Simulation summary

- In-Ga-Zn oxide (amorphous, 1:3:2 metal atomic ratio), O atom (neighbours Ga at 1.88 Å (which has 3 O), Ga at 2.01 Å (4 O), Zn at 2.07 Å (5 O), In at 2.30 Å (5 O); 2.92 Å from the defect) at an O vacancy (charge +1; the missing O was bonded to 2 Ga and 1 Zn; nearest metals Ga at 1.7 Å, Ga at 1.8 Å, Zn at 2.0 Å, Ga at 2.7 Å and Zn at 3.4 Å): HSE06 on r2SCAN geometries (remark: a learned potential made the glass; this form is never the stable one in HSE06) atomic s spin population ρ_s in the PAW sphere 0.006 electrons, p-projected spin density integrated over the atomic PAW sphere 0.055 electrons
- In-Ga-Zn oxide (amorphous, 1:2:1 metal atomic ratio), In atom (neighbours O at 2.09, 2.14, 2.16, 2.18, 2.21 and 2.31 Å; nearest metal In at 3.16 Å; 4.62 Å from the defect) at an O vacancy (charge +1; the missing O was bonded to 1 In, 2 Ga and 1 Zn; nearest metals Ga at 1.8 Å, In at 1.9 Å, Ga at 2.5 Å, Zn at 2.6 Å and Ga at 3.8 Å): DFT-r2SCAN (remark: a learned potential made the glass; this form is never the stable one in HSE06) atomic s spin population ρ_s in the PAW sphere 0.003 electrons, p-projected spin density integrated over the atomic PAW sphere 0.002 electrons, d-projected spin population within the atomic PAW sphere 0.001 electrons
- low-density a-InGaZnO4 (ρ = 5.24 g/cm³), H atom (neighbours Ga at 1.64 Å (which has 4 O), Zn at 1.78 Å (3 O); nearest O at 2.79 and 2.82 Å) at an O vacancy holding two H (charge +1; as one H on metal and a hydroxyl; the missing O was bonded to 1 In, 1 Ga and 1 Zn; nearest metals Ga at 1.7 Å, Zn at 2.0 Å, Zn at 2.9 Å, In at 3.0 Å and In at 3.6 Å): HSE06 on r2SCAN geometries (remark: a learned potential made the glass) atomic s spin population ρ_s in the PAW sphere 0.002 electrons
- amorphous Ga2O3, O atom (neighbours Ga at 1.84 Å (which has 3 O), Ga at 1.91 Å (5 O), Ga at 1.92 Å (4 O); 2.51 Å from the defect) at an O vacancy (charge +1; the missing O was bonded to 3 Ga; nearest metals Ga at 1.7 Å, Ga at 1.9 Å, Ga at 2.1 Å, Ga at 3.0 Å and Ga at 3.5 Å): DFT-r2SCAN (remark: a learned potential made the glass; this form is never the stable one in HSE06) atomic s spin population ρ_s in the PAW sphere 0.007 electrons, p-projected spin density integrated over the atomic PAW sphere 0.046 electrons
- In-Ga-Zn oxide (amorphous, 2:3:1 metal atomic ratio), In atom (neighbours O at 2.09, 2.16, 2.23, 2.25, 2.26 and 2.28 Å; nearest metal Ga at 3.09 Å; 4.36 Å from the defect) at an O vacancy (charge +1; the missing O was bonded to 1 In and 2 Ga; nearest metals Ga at 1.9 Å, In at 2.6 Å, Ga at 2.8 Å, In at 3.2 Å and Ga at 3.5 Å): LAK on r2SCAN geometries (remark: a learned potential made the glass; it may ionize in a larger cell; this form is never the stable one in HSE06) atomic s spin population ρ_s in the PAW sphere 0.005 electrons, p-projected spin density integrated over the atomic PAW sphere 0.000 electrons, d-projected spin population within the atomic PAW sphere 0.000 electrons
- amorphous Ga-Zn oxide (Ga:Zn = 1:5), Zn atom (neighbours O at 1.90, 1.92 and 1.98 Å; H at 1.72 Å; nearest metal Ga at 2.85 Å; 1.72 Å from the defect) at interstitial H (charge 0; as H on metal; nearest metals Zn at 1.6 Å, Zn at 1.7 Å, Zn at 2.6 Å, Zn at 2.7 Å and Ga at 3.3 Å): HSE06 on r2SCAN geometries (remark: a learned potential made the glass; the structure isn't a minimum in HSE06; this form is never the stable one in HSE06) atomic s spin population ρ_s in the PAW sphere -0.011 electrons, p-projected spin density integrated over the atomic PAW sphere 0.006 electrons, d-projected spin population within the atomic PAW sphere 0.048 electrons
- In-Ga-Zn oxide (amorphous, 2:1:1 metal atomic ratio), H atom (neighbours Ga at 1.90 Å (which has 5 O); nearest O at 2.36 and 2.55 Å) with the most spin in its sphere at interstitial H (charge 0; as H on metal; nearest metals Ga at 1.9 Å, Zn at 2.6 Å, Ga at 2.7 Å, Ga at 2.8 Å and In at 2.9 Å): LAK on r2SCAN geometries (remark: a learned potential made the glass; this form is never the stable one in HSE06) atomic s spin population ρ_s in the PAW sphere 0.292 electrons
- In-Ga-Zn oxide (amorphous, 3:2:1 metal atomic ratio), O atom (neighbours In at 2.06 Å (which has 4 O), In at 2.15 Å (4 O), In at 2.24 Å (6 O); 3.65 Å from the defect) at an O vacancy holding one H (charge 0; as H on metal; the missing O was bonded to 1 In, 2 Ga and 1 Zn; nearest metals In at 1.8 Å, Ga at 2.0 Å, Zn at 2.2 Å, Ga at 2.5 Å and Ga at 3.5 Å): HSE06 on r2SCAN geometries (remark: a learned potential made the glass; it may ionize in a larger cell; this form is never the stable one in HSE06) atomic s spin population ρ_s in the PAW sphere 0.006 electrons, p-projected spin density integrated over the atomic PAW sphere 0.053 electrons
- In-Ga-Zn oxide (amorphous, 1:1:2 metal atomic ratio), In atom (neighbours O at 2.06, 2.14, 2.16, 2.21 and 2.26 Å; nearest metal Zn at 3.03 Å; 2.11 Å from the defect) at an O vacancy (charge +1; the missing O was bonded to 1 In, 1 Ga and 2 Zn; nearest metals Zn at 1.8 Å, Zn at 2.1 Å, In at 2.1 Å, Ga at 2.4 Å and Zn at 3.5 Å): DFT-r2SCAN (remark: a learned potential made the glass; it may ionize in a larger cell; this form is never the stable one in HSE06) atomic s spin population ρ_s in the PAW sphere 0.008 electrons, p-projected spin density integrated over the atomic PAW sphere 0.005 electrons, d-projected spin population within the atomic PAW sphere 0.001 electrons
- In-Ga-Zn oxide (amorphous, 3:1:1 metal atomic ratio), In atom (neighbours O at 2.13, 2.13, 2.16, 2.22, 2.23 and 2.28 Å; nearest metal Zn at 3.03 Å; 5.09 Å from the defect) at an O vacancy (charge +1; the missing O was bonded to 4 In; nearest metals In at 1.9 Å, In at 2.1 Å, In at 2.3 Å, In at 2.8 Å and Zn at 3.8 Å): HSE06 on r2SCAN geometries (remark: a learned potential made the glass; the structure isn't a minimum in HSE06; this form is never the stable one in HSE06) atomic s spin population ρ_s in the PAW sphere 0.002 electrons, p-projected spin density integrated over the atomic PAW sphere 0.002 electrons, d-projected spin population within the atomic PAW sphere 0.001 electrons
- In-Ga-Zn oxide (amorphous, 1:1:4 metal atomic ratio), Zn atom (neighbours O at 1.89, 1.95 and 1.99 Å; nearest metal Zn at 2.89 Å; 1.95 Å from the defect) at an O vacancy (charge +1; the missing O was bonded to 1 In and 3 Zn; nearest metals Zn at 1.7 Å, Zn at 1.9 Å, In at 2.1 Å, Zn at 2.5 Å and Ga at 3.6 Å): DFT-r2SCAN (remark: a learned potential made the glass; it may ionize in a larger cell; this form is never the stable one in HSE06) atomic s spin population ρ_s in the PAW sphere 0.019 electrons, p-projected spin density integrated over the atomic PAW sphere 0.024 electrons, d-projected spin population within the atomic PAW sphere 0.011 electrons
- In-Ga-Zn oxide (amorphous, 5:1:3 metal atomic ratio), O atom (neighbours Ga at 1.88 Å (which has 3 O), Ga at 1.91 Å (4 O), Zn at 2.10 Å (5 O), In at 2.33 Å (5 O); 2.9 Å from the defect) at an O vacancy (charge +1; the missing O was bonded to 1 Ga and 2 Zn; nearest metals Ga at 1.8 Å, Zn at 2.0 Å, Zn at 2.2 Å, In at 2.9 Å and Ga at 3.4 Å): LAK on r2SCAN geometries (remark: a learned potential made the glass; this form is never the stable one in HSE06) atomic s spin population ρ_s in the PAW sphere 0.004 electrons, p-projected spin density integrated over the atomic PAW sphere 0.040 electrons
- a-InZnO (In:Zn = 1:5), Zn atom (neighbours O at 1.92, 1.99 and 1.99 Å; H at 1.78 Å; nearest metal Zn at 2.83 Å; 1.78 Å from the defect) at interstitial H (charge 0; as H on metal; nearest metals Zn at 1.6 Å, Zn at 1.8 Å, In at 2.7 Å, Zn at 2.9 Å and Zn at 2.9 Å): DFT-r2SCAN (remark: a learned potential made the glass; the structure isn't a minimum in HSE06; this form is never the stable one in HSE06) atomic s spin population ρ_s in the PAW sphere -0.005 electrons, p-projected spin density integrated over the atomic PAW sphere 0.010 electrons, d-projected spin population within the atomic PAW sphere 0.031 electrons
- a-GaZnO (Ga:Zn = 2:1), O atom (neighbours Zn at 1.87 Å (which has 5 O), Zn at 1.89 Å (4 O), Zn at 1.93 Å (4 O); 2.31 Å from the defect) at interstitial H (charge 0; as H on metal; nearest metals Zn at 1.8 Å, Zn at 1.9 Å, Zn at 2.8 Å, Zn at 3.1 Å and Ga at 3.3 Å): DFT-r2SCAN (remark: a learned potential made the glass; this form is never the stable one in HSE06) atomic s spin population ρ_s in the PAW sphere 0.008 electrons, p-projected spin density integrated over the atomic PAW sphere 0.183 electrons
- a-GaZnO (Ga:Zn = 1:1), Ga atom (neighbours O at 1.81, 1.83, 1.86 and 1.88 Å; nearest metal Ga at 3.00 Å; 4.43 Å from the defect) at an O vacancy (charge +1; the missing O was bonded to 3 Ga; nearest metals Ga at 1.9 Å, Ga at 2.3 Å, Zn at 2.8 Å, Ga at 3.0 Å and Zn at 3.4 Å): LAK on r2SCAN geometries (remark: a learned potential made the glass; this form is never the stable one in HSE06) atomic s spin population ρ_s in the PAW sphere 0.005 electrons, p-projected spin density integrated over the atomic PAW sphere 0.004 electrons, d-projected spin population within the atomic PAW sphere 0.001 electrons
- a-GaZnO (Ga:Zn = 5:1), Ga atom (neighbours O at 1.78, 1.84, 1.90 and 1.91 Å; nearest metal Ga at 2.92 Å; 4.43 Å from the defect) at an O vacancy (charge +1; the missing O was bonded to 3 Ga; nearest metals Ga at 1.5 Å, Ga at 1.9 Å, Ga at 2.2 Å, Ga at 3.2 Å and Ga at 3.6 Å): HSE06 on r2SCAN geometries (remark: a learned potential made the glass; this form is never the stable one in HSE06) atomic s spin population ρ_s in the PAW sphere 0.001 electrons, p-projected spin density integrated over the atomic PAW sphere 0.002 electrons, d-projected spin population within the atomic PAW sphere 0.001 electrons
- In-Ga-Zn oxide (amorphous, 1:3:6 metal atomic ratio), Ga atom (neighbours O at 1.85, 1.87, 1.99 and 2.30 Å; nearest metal Ga at 2.61 Å; 4.3 Å from the defect) at an O vacancy holding one H (charge 0; as H on metal; the missing O was bonded to 1 Ga and 3 Zn; nearest metals Zn at 1.5 Å, Ga at 2.1 Å, Zn at 2.6 Å, Zn at 3.1 Å and Ga at 3.2 Å): DFT-r2SCAN (remark: a learned potential made the glass; this form is never the stable one in HSE06) atomic s spin population ρ_s in the PAW sphere 0.063 electrons, p-projected spin density integrated over the atomic PAW sphere 0.070 electrons, d-projected spin population within the atomic PAW sphere 0.012 electrons
- a-InGaO (In:Ga = 3:1), In atom (neighbours O at 2.10, 2.14, 2.16, 2.20, 2.38 and 2.47 Å; nearest metal In at 3.17 Å; 4.55 Å from the defect) at an O vacancy (charge +1; the missing O was bonded to 1 In and 2 Ga; nearest metals Ga at 1.7 Å, In at 2.1 Å, Ga at 2.4 Å, Ga at 2.7 Å and Ga at 3.5 Å): LAK on r2SCAN geometries (remark: a learned potential made the glass; this form is never the stable one in HSE06) atomic s spin population ρ_s in the PAW sphere 0.002 electrons, p-projected spin density integrated over the atomic PAW sphere 0.001 electrons, d-projected spin population within the atomic PAW sphere 0.001 electrons
- In-Ga-Zn oxide (amorphous, 1:4:1 metal atomic ratio), Ga atom (neighbours O at 1.91, 1.91, 1.94, 1.98 and 2.00 Å; nearest metal Ga at 2.91 Å; 4.72 Å from the defect) at an O vacancy (charge +1; the missing O was bonded to 3 Ga; nearest metals Ga at 1.8 Å, Ga at 2.0 Å, Ga at 2.2 Å, Ga at 3.1 Å and Zn at 3.1 Å): LAK on r2SCAN geometries (remark: a learned potential made the glass; it may ionize in a larger cell; this form is never the stable one in HSE06) atomic s spin population ρ_s in the PAW sphere 0.008 electrons, p-projected spin density integrated over the atomic PAW sphere 0.005 electrons, d-projected spin population within the atomic PAW sphere 0.001 electrons
- a-InGaO (In:Ga = 1:5), O atom (neighbours Ga at 1.89 Å (which has 5 O), Ga at 2.04 Å (6 O), Ga at 2.08 Å (5 O), In at 2.09 Å (5 O); 2.72 Å from the defect) at an O vacancy (charge +1; the missing O was bonded to 2 In and 2 Ga; nearest metals Ga at 2.1 Å, In at 2.2 Å, In at 2.2 Å, Ga at 2.6 Å and Ga at 3.1 Å): HSE06 on r2SCAN geometries (remark: a learned potential made the glass; this form is never the stable one in HSE06) atomic s spin population ρ_s in the PAW sphere 0.007 electrons, p-projected spin density integrated over the atomic PAW sphere 0.051 electrons
- a-InGaO (In:Ga = 1:2), Ga atom (neighbours O at 1.81, 1.84, 1.88 and 1.89 Å; nearest metal In at 3.01 Å; 1.97 Å from the defect) at an O vacancy (charge +1; the missing O was bonded to 3 Ga; nearest metals Ga at 1.9 Å, Ga at 2.0 Å, Ga at 2.5 Å, In at 3.2 Å and Ga at 3.3 Å): LAK on r2SCAN geometries (remark: a learned potential made the glass; it may ionize in a larger cell; this form is never the stable one in HSE06) atomic s spin population ρ_s in the PAW sphere 0.005 electrons, p-projected spin density integrated over the atomic PAW sphere 0.004 electrons, d-projected spin population within the atomic PAW sphere 0.004 electrons
- a-InZnO (In:Zn = 1:2), O atom (neighbours Zn at 2.00 Å (which has 4 O), Zn at 2.04 Å (5 O), In at 2.10 Å (4 O), In at 2.24 Å (6 O); H at 2.29 Å; 2.29 Å from the defect) at an O vacancy holding two H (charge +1; as two H on metals; the missing O was bonded to 2 In and 2 Zn; nearest metals Zn at 1.9 Å, In at 2.1 Å, In at 2.3 Å, Zn at 3.0 Å and Zn at 3.4 Å): DFT-r2SCAN (remark: a learned potential made the glass; this form is never the stable one in HSE06) atomic s spin population ρ_s in the PAW sphere 0.005 electrons, p-projected spin density integrated over the atomic PAW sphere 0.101 electrons